Calculated properties

Task: estimate the DFT-LDA result for Al₂PAs [No. 160].
Answer: ⟨ε_∞⟩ 8.932

Q: What does GGA-PBE give for Na₃SbSe₃S [No. 160] (remark: doubtful)?
A: The ⟨ε_∞⟩ is 5.573 and the orientationally averaged refractive index in the long-wavelength limit is 2.361.

Q: What does GGA-PBEsol give for Be4SeS3 [P-43m]?
A: The ⟨ε_∞⟩ is 5.588, the orientationally averaged refractive index in the long-wavelength limit is 2.364 and the extraordinary minus ordinary refractive index is 0.000.

Q: What does r²SCAN give for Zr2GeSi3O12 [P2]?
A: The ⟨ε_∞⟩ is 2.783 and the orientationally averaged refractive index in the long-wavelength limit is 1.668.

Q: What does GGA-PBEsol give for HfZr₃O₈ [No. 115]?
A: The ⟨ε_∞⟩ is 5.455.

Q: What does GGA-PBEsol give for AlRhTa₂O₈ [No. 44] (remark: doubtful)?
A: The ⟨ε_∞⟩ is 6.496 and the orientationally averaged refractive index in the long-wavelength limit is 2.549.

Q: What does GGA-PBEsol give for NaTaO₃ [No. 161]?
A: The ⟨ε_∞⟩ is 5.279, the orientationally averaged refractive index in the long-wavelength limit is 2.298 and the extraordinary minus ordinary refractive index is 0.017.

Task: estimate the GGA-PBEsol result for Mg₂Cd₂SeTe₃ [No. 8] (remark: doubtful).
Answer: ⟨ε_∞⟩ 6.726 and orientationally averaged refractive index in the long-wavelength limit 2.594

Task: estimate the r²SCAN result for ScAlN₂ [No. 166].
Answer: ⟨ε_∞⟩ 7.104

Task: estimate the GGA-PBE result for CdInAlO4 [R3m] (remark: doubtful).
Answer: ⟨ε_∞⟩ 4.656 and orientationally averaged refractive index in the long-wavelength limit 2.158

Q: What does GGA-PBE give for Cs2PdHgCl6 [I4/mmm]?
A: The ⟨ε_∞⟩ is 4.182 and the orientationally averaged refractive index in the long-wavelength limit is 2.045.

Q: What does PBE+D3(BJ) give for SiGeCO₂ [No. 20]?
A: The ⟨ε_∞⟩ is 4.386 and the orientationally averaged refractive index in the long-wavelength limit is 2.094.

Task: estimate the GGA-PBE result for InGaAl2O6 [R3].
Answer: ⟨ε_∞⟩ 3.987, orientationally averaged refractive index in the long-wavelength limit 1.997 and extraordinary minus ordinary refractive index -0.045

Task: estimate the GGA-PBEsol result for ScInGa2N4 [P2/m] (remark: doubtful).
Answer: ⟨ε_∞⟩ 9.433

Q: What does GGA-PBE give for CsKBa₄As₂Br₄ [No. 44] (remark: doubtful)?
A: The ⟨ε_∞⟩ is 4.779.

Task: estimate the GGA-PBE result for Li4H3ZnN3 [Imm2].
Answer: ⟨ε_∞⟩ 4.192

Q: What does GGA-PBE give for GaAl₅As₅P [No. 25]?
A: The ⟨ε_∞⟩ is 9.934 and the orientationally averaged refractive index in the long-wavelength limit is 3.152.

Task: estimate the GGA-PBE result for K4ZnAs2 [R-3m] (remark: doubtful).
Answer: ⟨ε_∞⟩ 5.096

Task: estimate the GGA-PBE result for Sc₃AlGa₂N₆ [No. 12].
Answer: ⟨ε_∞⟩ 8.659 and orientationally averaged refractive index in the long-wavelength limit 2.943

Q: What does GGA-PBEsol give for ScBr₂Cl [No. 6]?
A: The ⟨ε_∞⟩ is 3.664 and the orientationally averaged refractive index in the long-wavelength limit is 1.914.

Q: What does r²SCAN give for Ge₂SiN₄ [No. 160]?
A: The ⟨ε_∞⟩ is 5.975.

Q: What does GGA-PBEsol give for ScGaY₂N₄ [No. 6]?
A: The ⟨ε_∞⟩ is 7.052 and the orientationally averaged refractive index in the long-wavelength limit is 2.655.

Task: estimate the DFT-LDA result for YInSc₂N₄ [No. 25] (remark: doubtful).
Answer: ⟨ε_∞⟩ 11.12 and orientationally averaged refractive index in the long-wavelength limit 3.335

Task: estimate the GGA-PBE result for HgTiN₂ [No. 156] (remark: doubtful).
Answer: ⟨ε_∞⟩ 9.416 and orientationally averaged refractive index in the long-wavelength limit 3.069

Q: What does GGA-PBEsol give for NaLiO [No. 62]?
A: The ⟨ε_∞⟩ is 2.992 and the orientationally averaged refractive index in the long-wavelength limit is 1.730.

Task: estimate the GGA-PBEsol result for TiGeN2O [Cc].
Answer: ⟨ε_∞⟩ 4.914 and orientationally averaged refractive index in the long-wavelength limit 2.217

Task: estimate the GGA-PBE result for CsK3Cl4 [Pm-3m].
Answer: ⟨ε_∞⟩ 2.309, orientationally averaged refractive index in the long-wavelength limit 1.520 and extraordinary minus ordinary refractive index 0.000

Task: estimate the GGA-PBEsol result for ScAlO₃ [No. 155].
Answer: ⟨ε_∞⟩ 4.148

Task: estimate the r²SCAN result for K₂AgSbCl₆ [No. 225].
Answer: ⟨ε_∞⟩ 3.993, orientationally averaged refractive index in the long-wavelength limit 1.998 and extraordinary minus ordinary refractive index 0.000

Task: estimate the PBE+D3(BJ) result for LiBiCl2Br2 [Cmmm].
Answer: ⟨ε_∞⟩ 4.439 and orientationally averaged refractive index in the long-wavelength limit 2.107

Q: What does GGA-PBEsol give for Mg₂GeSiN₄ [No. 7]?
A: The ⟨ε_∞⟩ is 4.667 and the orientationally averaged refractive index in the long-wavelength limit is 2.160.

Q: What does PBE+D3(BJ) give for Hf₂ZrTiN₄Br₄ [No. 42]?
A: The ⟨ε_∞⟩ is 6.282 and the orientationally averaged refractive index in the long-wavelength limit is 2.506.